First-principles data

L12 PtCu3, at 3 GPa / DFT-PBEsol / bulk elastic modulus: 212 GPa
Al in Fm-3m, #225, -1% uniaxial strain along [110] / DFT-PBEsol / total EPC strength λ: 0.401 / electronic mean free path at T = 300 K: 23.47 nm [experiment: unstrained Al (fcc, Fm-3m): electron–phonon coupling constant = 0.381 (tunnelling spectroscopy)]
W2Mo in I4/mmm, #139 / PBE+SOC / DOS within ~0.2 eV of EF: 0.494 states/eV per atom / mean carrier speed at the Fermi energy: 7.026 10⁵ m/s
L12 LaPd3 in Pm-3m / DFT-PBEsol (remark: doubtful) / DOS within ~0.2 eV of EF: 0.244 states/eV per atom
In2AlNAs2 in I-4m2, #119 / DFT-r2SCAN / volume per atom: 21.8 Å³ per atom
rocksalt CaSe in Fm-3m, #225 / PBE+D3(BJ) / volume per atom: 25.4 Å³ per atom
tetragonal YC2, at 3 GPa / DFT-PBEsol / DOS within ~0.2 eV of EF: 0.249 states/eV per atom / mean carrier speed at the Fermi energy: 9.621 10⁵ m/s / ħω_p (directional average): 7.181 eV / basal-plane Drude plasma energy ħω_p: 6.739 eV / c-axis Drude plasma frequency: 7.993 eV / (ρλ)_avg over directions: 9.958 10⁻¹⁶ Ω m²
antiperovskite MgCNi3, +2% biaxial strain in the (001) plane / PET-MAD-S 1.6 (machine-learned potential) / volume per atom: 11.2 Å³ per atom